Within r2SCAN meta-GGA, Pb3In2Cd in Cmmm, orthorhombic is found to have a volume of 28.4 Å³/atom.
Within r2SCAN meta-GGA, InNi2Pr4B6 in R-3m, rhombohedral is found to have a volume of 15.7 Å³/atom.